Simulation summary

- V₂FeRh₃ [Cmmm, no. 65]: r²SCAN resistivity–mean free path product along the worst axis 11.9 ×10⁻¹⁶ Ω m², degree of spin polarization of the current -18 %
- Y3ZnSi2 [Pnma]: r²SCAN resistivity–mean free path product along the worst axis 81.7 ×10⁻¹⁶ Ω m²
- MoPdPt [Pnma, no. 62]: r²SCAN resistivity–mean free path product along the worst axis 18.2 ×10⁻¹⁶ Ω m²
- La₂Cu₇Al₁₂ [P3̄, no. 147]: r²SCAN resistivity–mean free path product along the worst axis 26.8 ×10⁻¹⁶ Ω m²
- Ni₃Pt₄Si [I4/mmm, no. 139]: r²SCAN resistivity–mean free path product along the worst axis 12.5 ×10⁻¹⁶ Ω m², degree of spin polarization of the current 54 %
- Ti₃Fe₂Ga [P4/mmm, no. 123]: r²SCAN resistivity–mean free path product along the worst axis 78.8 ×10⁻¹⁶ Ω m²
- ZrTiRu [P4/nmm, no. 129]: r²SCAN resistivity–mean free path product along the worst axis 25.1 ×10⁻¹⁶ Ω m²
- AuSc₅Se₄ [I4/m, no. 87]: r²SCAN resistivity–mean free path product along the worst axis 63.0 ×10⁻¹⁶ Ω m²